| Crystal | Space group | Case | Method | Remark | Result |
|---|---|---|---|---|---|
| ScAuCu | Cmcm | cell parameters taken from ScNiCu | PBEsol | - | electron-phonon coupling constant λ 0.277; 300 K electron mean free path 10.38 nm |
| FeB-type titanium monosilicide | Pnma | +1% biaxial strain in (001), no Poisson relaxation | r2SCAN | - | electron-phonon coupling constant λ 0.127; 300 K electron mean free path 14.55 nm |
| B2 YCd | Pm-3m | - | PBEsol | - | electron-phonon coupling constant λ 0.426; 300 K electron mean free path 3.164 nm |
| Co₃NiSi₈ | Pm3̄m | +4.5% isotropic strain within the (110) plane | r2SCAN | - | electron-phonon coupling constant λ 0.424; 300 K electron mean free path 9.998 nm |
| SrZn₂Ge₂ | C2/m | - | PBEsol | doubtful | electron-phonon coupling constant λ 0.209; 300 K electron mean free path 13.51 nm |
| Ta2HfW3 | Cmmm | on the lattice of Ta2NbW3 | PBEsol | - | electron-phonon coupling constant λ 0.841; 300 K electron mean free path 6.246 nm |
| BaPtP₂ | P2/m | - | PBEsol | doubtful | electron-phonon coupling constant λ 0.162; 300 K electron mean free path 17.80 nm |
| MgY₃C | Pm3̄m | - | r2SCAN | doubtful: two programs disagree under PBEsol | electron-phonon coupling constant λ 1.063 |
| Ta₂Nb₄CN₂ | C2 | - | r2SCAN | - | electron-phonon coupling constant λ 0.321; 300 K electron mean free path 7.503 nm |
| VWCN | Pm | - | r2SCAN | doubtful | electron-phonon coupling constant λ 0.071; 300 K electron mean free path 34.55 nm |
| WP₂ (tungsten diphosphide) | Immm | - | PBEsol | - | electron-phonon coupling constant λ 0.740; 300 K electron mean free path 3.474 nm |
| TiTa2Ge2Si4 | C222 | - | r2SCAN | - | electron-phonon coupling constant λ 0.251; 300 K electron mean free path 16.14 nm |
| Ti2TaC2 | C2/c | - | r2SCAN | - | electron-phonon coupling constant λ 0.375; 300 K electron mean free path 6.396 nm |
| W₃Ti | Pmm2 | cell parameters taken from W₃Mo | r2SCAN | - | electron-phonon coupling constant λ 0.582; 300 K electron mean free path 2.733 nm |
| AlSc₂In | Cmcm | - | PBEsol | doubtful: this method may have relaxed the cell to another structure than the given one | electron-phonon coupling constant λ 0.214; 300 K electron mean free path 8.726 nm |
| AuSnSb | Pmn2₁ | - | r2SCAN | - | electron-phonon coupling constant λ 0.407; 300 K electron mean free path 9.408 nm |
| TiW₂NbC₂ | Pm | - | r2SCAN | - | electron-phonon coupling constant λ 0.365; 300 K electron mean free path 7.409 nm |
| ScIrCu6 | Fm-3m | - | r2SCAN | - | electron-phonon coupling constant λ 0.323; 300 K electron mean free path 5.762 nm |
| LaAl3 | Pm-3m | - | r2SCAN | - | electron-phonon coupling constant λ 0.531; 300 K electron mean free path 8.134 nm |
| Cu₃Si (tricopper silicide) | Pm3̄m | cell parameters taken from Ni₃Si | r2SCAN | - | electron-phonon coupling constant λ 0.197; 300 K electron mean free path 23.94 nm |
| TaMoCN | Pmn2₁ | cell parameters taken from TaNbCN | PBEsol | - | electron-phonon coupling constant λ 0.728; 300 K electron mean free path 2.972 nm |
| Ti₂TaAl₃ | P2/m | - | r2SCAN | - | electron-phonon coupling constant λ 0.400; 300 K electron mean free path 6.475 nm |
| LaGe (lanthanum monogermanide) | Pnma | - | PBEsol | - | electron-phonon coupling constant λ 0.518; 300 K electron mean free path 2.947 nm |
| Ca2Pd2Li | Immm | - | r2SCAN | - | electron-phonon coupling constant λ 0.153; 300 K electron mean free path 23.81 nm |